Computed values

According to GGA-PBEsol, CaLaHg4 [P6/mmm, hexagonal] has a cell volume per atom of 25 Å^3/atom.